Simulation summary

Compound	Space group	Functional	Energy of formation [eV per atom]
Ba2HOCl	Cmme, orthorhombic	r²SCAN+rVV10	-2.24
Cs7Co2Cl6F5	P4/mmm, tetragonal	r²SCAN	-2.23
La-Cu-Au-Ga compound La2CuAuGa4	Amm2, orthorhombic	r²SCAN	-0.69
zirconium tin antimonide (Zr5Sn2Sb2)	Cmcm, orthorhombic	r²SCAN	-0.74